DFT results

chalcopyrite CdGeAs2 (I-42d) by DFT-PBE -> formation energy per atom -0.1 eV/atom [measured: formation enthalpy = -64.8 kJ/mol, or -0.168 eV/atom]
GaLuO3 (R3c) by DFT-PBEsol (remark: doubtful) -> formation energy per atom -2.9 eV/atom